{"compound": "an isolated pair of neutral P and Hf atoms", "system": "lowest electronic state found", "method": "scalar-relativistic r2SCAN", "highest occupied orbital energy (0.25 Å apart) [eV]": -4.07, "highest occupied orbital energy (0.3 Å apart) [eV]": -4.49, "highest occupied orbital energy (0.35 Å apart) [eV]": -5.02, "highest occupied orbital energy (0.4 Å apart) [eV]": -4.56, "highest occupied orbital energy (0.45 Å apart) [eV]": -4.46, "highest occupied orbital energy (0.5 Å apart) [eV]": -4.35}
{"compound": "an isolated pair of neutral Ca and Ga atoms", "system": "lowest electronic state found", "method": "scalar-relativistic r2SCAN", "highest occupied orbital energy (0.5 Å apart) [eV]": -3.80, "highest occupied orbital energy (0.6 Å apart) [eV]": -3.04, "highest occupied orbital energy (0.7 Å apart) [eV]": -3.45, "highest occupied orbital energy (0.8 Å apart) [eV]": -3.34, "highest occupied orbital energy (0.9 Å apart) [eV]": -2.93, "highest occupied orbital energy (1 Å apart) [eV]": -2.47}
{"compound": "isolated system of two neutral chlorine atoms", "system": "most stable electronic state found", "method": "scalar-relativistic r2SCAN", "highest occupied orbital energy (1 Å apart) [eV]": -4.07, "highest occupied orbital energy (1.1 Å apart) [eV]": -4.39, "highest occupied orbital energy (1.2 Å apart) [eV]": -4.78, "highest occupied orbital energy (1.3 Å apart) [eV]": -5.20, "highest occupied orbital energy (1.4 Å apart) [eV]": -5.62, "highest occupied orbital energy (1.5 Å apart) [eV]": -6.03}
{"compound": "nitrogen–selenium neutral-atom pair in isolation", "system": "most stable electronic state found", "method": "scalar-relativistic r2SCAN", "highest occupied orbital energy (0.9 Å apart) [eV]": -3.11, "highest occupied orbital energy (1 Å apart) [eV]": -3.19, "highest occupied orbital energy (1.1 Å apart) [eV]": -3.40, "highest occupied orbital energy (1.2 Å apart) [eV]": -3.70, "highest occupied orbital energy (1.3 Å apart) [eV]": -4.04, "highest occupied orbital energy (1.4 Å apart) [eV]": -4.42}